Formula, Space group, Case, Functional, Remark, Result
MnTeS2, R-3m, "(0001) biaxial strain, ε∥ = +2%, ε⊥ = 0", DFT (r2SCAN), -, density of electronic states g(E) within roughly 0.2 eV on either side of the Fermi level 0.563 states/eV per atom; average Fermi velocity 4.721 10⁵ m/s; electron spin polarization in an energy window around EF 47.87 %; largest atomic spin magnetic moment 4.083 μB
TiMn2Ga, Fm-3m, on the lattice of TiRu2Ga, r²SCAN+SOC, doubtful, total magnetic moment per atom 1.2 μ_B/atom
CdPb3S4, Amm2, -, hybrid DFT (HSE06), -, calculated band gap Eg 1.2 eV
NiNbGe, Pnma, (001)-plane biaxial strain: +2%, DFT (r2SCAN), -, a-axis lattice constant 6.420 Å; b 3.830 Å; c-axis lattice parameter 7.043 Å; D_calc 8.601 g cm⁻³; average nearest-neighbor distance 2.455 Å; d_min(Nb–first shell) 2.690 Å
Li3TeS3F, R3m, -, hybrid DFT (HSE06), doubtful, mh* (harmonic average over directions) 1.057 m_0
MnSnSb2O8, Cmmm, -, rMS-RPBEl, not the ground state, total magnetic moment per atom 0.4 μ_B/atom
CaRbSbBr6, P312, -, PET-MAD-S 1.6 (machine-learned potential), -, isotropic shear modulus μ (Hill approximation) 4.27 GPa; E_VRH 11.32 GPa; second-order elastic constant C11 23.33 GPa; second-order elastic constant C12 13.95 GPa; second-order elastic constant C13 8.09 GPa; second-order elastic constant C33 8.78 GPa
Zr5Sb4, P63/mcm, (11-20)-plane biaxial strain: -3%, PET-OMAD-S (machine-learned potential), -, cell volume per atom 21 A^3/atom
CoFe4Mn4, I4/mmm, -, DFT (PBEsol), -, cell volume per atom 11 A^3/atom
Ru3Cr, Pm-3m, +0.8% [001] uniaxial strain, vdW-DF-cx, -, density of electronic states g(E) within roughly 0.2 eV on either side of the Fermi level 1.069 states/eV per atom; average Fermi velocity 4.415 10⁵ m/s; strain energy per atom 0.840 meV atom⁻¹; uniaxial stress (tension positive) 2.304 GPa
ReTa2S6, Cm, -, HSE06+D3(BJ), -, calculated band gap Eg 0.0 eV
PtRh5Fe2, I4/mmm, -, OFR2, -, density of electronic states g(E) within roughly 0.2 eV on either side of the Fermi level 0.882 states/eV per atom; electron spin polarization in an energy window around EF 13.12 %; largest atomic spin magnetic moment 3.145 μB
MgSbTe2Cl, C2/m, -, DFT (LDA), doubtful: it includes the strain energy of another functional's geometry, ΔHf -0.7 eV/atom
ordered SnS0.25Se0.75, P4/mmm, -, PET-OMAD-S (machine-learned potential), -, ΔHf -0.4 eV/atom
Ni3Co3V2, Pmmm, -, DFT (r2SCAN), doubtful, D_calc 8.633 g cm⁻³; average nearest-neighbor distance 2.475 Å; a-axis lattice constant 3.517 Å; b 3.568 Å; c-axis lattice parameter 6.972 Å; average Co-site bond length (12 nearest neighbors) 2.491 Å
Ca2SrBaS8, P422, -, hybrid DFT (HSE06), -, calculated Eg (direct) 2.329 eV; mh* (harmonic average over directions) 0.492 m_0